Formula  Functional  log10 hole carrier concentration (cm-3)  Decimal logarithm of the compensation charge density in cm⁻³  Chemical potential excess over saturation [eV]
hexagonal 4H-SiC with Al at a doping level of 10^18.5 cm⁻³ (growth conditions: 1700 °C, anion share 1)  VASP (PBEsol with hybrid band edges)  16.24  14.21  -0.797